{"formula": "Si0.5Ge0.5(100)-2×1 capped with one H per dimer atom", "case": "etch step (*Ge)2GeF2 + HF(g) → (*Ge)GeF3 + *GeH (HF breaking the Ge-Ge back bond; once the site has reacted with 1 HF), surface unit cell of 1.22 nm²", "xc": "r²SCAN+rVV10", "remark": "one random arrangement of the alloy", "Ge-F distance at the transition state (a bond that the reaction forms) [Å]": 1.95, "Ge-H distance at the transition state (a bond that the reaction forms) [Å]": 1.83, "F-H distance at the transition state (a bond that the reaction breaks) [Å]": 1.15, "Ge-Ge distance at the transition state (a bond that the reaction breaks) [Å]": 3.11, "lower bound on the transition state's imaginary frequency [cm-1]": 728}